RPBE predicts that Ag migration along the hcp Ru (10-11)[1-210] symmetric tilt GB (remark: the same calculation in r2SCAN missed its lab check) has an Em of the substitutional Ag–Ru vacancy pair along [1-210] of 2.00 eV and an Em of the substitutional Ag–Ru vacancy pair along [10-1-2] of 2.59 eV.